Computed values

| formula | case | functional | result |
|---|---|---|---|
| the transition state of the gas-phase ligand exchange MoO2(acac)2 + BCl3 → MoO2(acac)Cl + BCl2OC(CH3)(CHC(CH3)(O)) | singlet path; acac: acetylacetonate | ωB97X-D3(BJ) | forming B–O bond length 1.37 Å; Mayer's bond order for the nascent boron-oxygen bond 1.26 |
| first transition state in the aqueous cleavage of the B-O bond of B(OH)2-OSi(OH)3 (a cluster model of borosilicate glass) by OH⁻ | 4 further explicit waters, etchant at 1 mol/L, associative path; at this point: B-O forms and H transfer | B3LYP-D4/C-PCM | B-O bond distance (bond to the leaving group) 1.403 Å; abs(ν_imag) 230 cm-1; forming B–O bond distance 1.913 Å; angle between the incoming and leaving groups at the reaction center 101 ° |
| reaction of BBr₂OH with H₂O to form BBr(OH)₂ and HBr in the gas phase | - | ωB97X-D3(BJ) | d(B–O) of the new bond in the first product 1.35 Å; Mayer bond order of the new B-O bond in the first product 1.50; Hirshfeld partial charge on the B atom of the first product 0.26 e; d(H–Br) of the new bond in the second product 1.42 Å; H–Br Mayer bond order in the second product (new bond) 0.99 |
| second transition state in the aqueous cleavage of the B-O bond of B(OH)2-OSi(OH)3 (a cluster model of borosilicate glass) by acid hydrolysis with H3O⁺ | 4 further explicit waters, etchant at 1 mol/L, associative path; at this point: H transfer | B3LYP-D4/C-PCM | B-O bond distance (bond to the leaving group) 1.546 Å; abs(ν_imag) 323 cm-1 |